hexagonal Al0.67Sc0.33N (layered, basal planes fixed flat) with site occupancies of 4.17% Mg (cation) and 4.17% O (anion) (cell and ions relaxed to zero stress, single Al30Sc16Mg2N46O2 SQS cell) was studied in DFT-r2SCAN (remark: not checked against measurements), where its a equals 3.437 Å and its c equals 4.310 Å. In the lab, RhIn (Pm-3m) shows a = 3.2 Å (CsCl type (B2)). CsCl-type RhIn was studied in DFT-r2SCAN (remark: the lattice has imaginary phonons at 295 K in one or more functionals), where its lattice constant a equals 3.205 Å. wurtzite Al0.75Sc0.25N carrying Be on the cation sublattice at 8.33% site occupancy and O on the anion sublattice at 8.33% site occupancy (cell and ions relaxed to zero stress, single Al32Sc12Be4N44O4 SQS cell) was studied in DFT-r2SCAN (remark: not checked against measurements), where its a equals 3.221 Å and its c equals 4.964 Å. Within DFT-r2SCAN, layered hexagonal phase of AlN with an yttrium cation fraction of 16.7%, constrained to stay flat (εxx = εyy = +3% referred to the wurtzite phase's (0001) plane, one SQS realization, Al40Y8N48) (remark: not checked against measurements) is found to have an a of 3.325 Å and a c of 4.497 Å. scandium-doped wurtzite AlN (16.7% of cation sites) ((0001) film, equibiaxial strain -3%, one SQS realization, cell contents Al40Sc8N48) was studied in DFT (LDA) (remark: not checked against measurements), where its a equals 3.068 Å and its c equals 5.085 Å. layered hexagonal (held flat) Ga0.75Sc0.25N with Al on 25% of the cation sites (stress-free, one quasi-random Ga24Sc12Al12N48 cell) was studied in DFT-r2SCAN, where its a equals 3.413 Å and its c equals 4.470 Å. layered hexagonal phase of GaN with a boron cation fraction of 8.33%, constrained to stay flat (cell and ions relaxed to zero stress, single Ga44B4N48 SQS cell) was studied in DFT-PBEsol (remark: not checked against measurements), where its a equals 3.215 Å and its c equals 4.944 Å. B-doped polar orthorhombic HfO2 (Pca2₁) with B on 12.5% of cation sites and charge-compensating vacancies on 3.12% of O sites (cell and ions relaxed to zero stress, single Hf28B4O62 SQS cell) was studied in DFT (LDA) (remark: not checked against measurements), where its a equals 5.161 Å, its b-axis lattice constant equals 5.035 Å and its c equals 4.950 Å.